DFT results

Within r2SCAN meta-GGA, Ba2Be2ThO6 in No. 12 is found to have a theoretical density of 6.22 g/cc, a signed distance to the hull of all other phases (positive above) of 46 meV atom⁻¹ and a cohesive energy of 6.37 eV atom⁻¹. CdRhO3 in No. 148 was studied in r2SCAN meta-GGA, where its theoretical density equals 7.23 g/cc, its signed distance to the hull of all other phases (positive above) equals 73 meV atom⁻¹, its cohesive energy equals 4.01 eV atom⁻¹ and its electronic DOS g(EF) equals 0.38 per eV per atom. Ba2Zr9C6Bi4 in No. 148 was studied in r2SCAN meta-GGA, where its theoretical density equals 7.39 g/cc, its signed distance to the hull of all other phases (positive above) equals 19 meV atom⁻¹, its cohesive energy equals 6.14 eV atom⁻¹ and its electronic DOS g(EF) equals 0.30 per eV per atom. Within r2SCAN meta-GGA, Be2ZnP6 in No. 2 is found to have a theoretical density of 2.90 g/cc, a signed distance to the hull of all other phases (positive above) of 4 meV atom⁻¹ and a cohesive energy of 3.65 eV atom⁻¹. Experiment gives NbN (fcc, Fm-3m) a density of 8.4 g/cm³ (298 K). WC-type NbN was studied in GGA-PBEsol, where its theoretical density equals 8.33 g/cc, its signed distance to the hull of all other phases (positive above) equals -90 meV atom⁻¹ and its electronic DOS g(EF) equals 0.11 per eV per atom. Within r²SCAN+rVV10, K3Zn6N5 in No. 194 is found to have a theoretical density of 2.96 g/cc, a signed distance to the hull of all other phases (positive above) of 342 meV atom⁻¹ and a cohesive energy of 2.48 eV atom⁻¹. CsCo24Ge26 in No. 5 was studied in r2SCAN meta-GGA, where its theoretical density equals 8.11 g/cc, its signed distance to the hull of all other phases (positive above) equals 100 meV atom⁻¹, its cohesive energy equals 4.23 eV atom⁻¹ and its electronic DOS g(EF) equals 0.23 per eV per atom. Within r2SCAN meta-GGA, IrAlSi in No. 64 is found to have a theoretical density of 9.20 g/cc, a signed distance to the hull of all other phases (positive above) of -61 meV atom⁻¹ and a cohesive energy of 5.93 eV atom⁻¹.